First-principles data

When H_i close to the Si(001)–Si$_4$O$_5$N$_2$ boundary (0.1 Å into Si from interface 1, 1 N bond(s) at q = +1, 1 Si bond(s) at q = -1) is calculated with HISS (remark: one site in one model; shallow levels aren't counted), the stable charge state at the Si VBM is 1 e and the q at E$_F$ = E$_{CBM}$ of Si is -1 e.
We ran r2SCAN on r2SCAN+rVV10 geometries on a surface Ru atom (bonded to 9 Ru, and to O of the adsorbate; 1.2 Å below the adsorbate-free surface's top heavy atom; one of 3 alike) beside reacted MeSO3H (split into CH3O3S (on Ru) and H (on O)) on Ru(0001)-p(2×2)-O (θ = 1/4, hcp sites) (surface concentration Γ = 0.99 nm⁻²) (remark: other products may be lower) and found that its ground-state q$_{Bader}$(Ru) is 0.15 e, its final-state Bader charge of Ru, including the core-hole charge is -0.15 e and its initial-state ΔBE(Ru 3d5/2) range across like atoms (max − min) is 0.18 eV.
When an In atom (with a share of the trapped electrons; neighbours O at 2.10, 2.14, 2.27, 2.28 and 2.35 Å; nearest metal Ga at 3.02 Å; 2.06 Å from the defect) at an O vacancy (charge 0; the missing O was bonded to 2 In and 1 Ga; nearest metals In at 1.7 Å, In at 2.1 Å, Ga at 2.4 Å, Ga at 3.1 Å and Ga at 3.4 Å) in melt-quenched amorphous InGaZnO$_4$ (quench rate 270 K/ps) is calculated with LAK ΔSCF on r2SCAN geometries (remark: not checked against measurements; a learned potential made the glass; the structure isn't a minimum in HSE06), the In 3d core-level binding energy shift relative to the In average in the defect-free film is -0.23 eV.
We ran r2SCAN ΔSCF on an O atom (neighbours Zn at 2.05 Å (which has 4 O), In at 2.15 Å (6 O), In at 2.17 Å (6 O), In at 2.20 Å (3 O); 3.39 Å from the defect) at an O vacancy (charge 0; the missing O was bonded to 1 In and 2 Ga; nearest metals In at 1.5 Å, Ga at 1.7 Å, Ga at 2.8 Å, Zn at 3.2 Å and Zn at 3.3 Å) in a-In–Ga–Zn–O with cation ratio In:Ga:Zn = 2:1:1 (remark: not checked against measurements; a learned potential made the glass) and found that its O 1s core-level binding energy shift relative to the O average in the defect-free film is -0.19 eV.